## Zn2SnO4 [P4122, no. 91], As_{O} center, 8d lattice site, coordination shell of 3 zinc and 1 tin atoms, mean neighbour distance 2.04 Å
DFT-r2SCAN results
As–Zn nearest-neighbour bond length for charge 0: 2.29 Å
off-center displacement of As (charge state 0): 0.41 Å
As–Zn nearest-neighbour bond length for charge -1: 2.26 Å
off-center displacement of As (charge state -1): 0.39 Å